Simulation summary

Within DFT (PBEsol), α-cobalt (P6_3/mmc, No. 194) ((0001) biaxial strain, ε = -2%) is found to have an out-of-plane strain normal to (0001) of 1.134 %.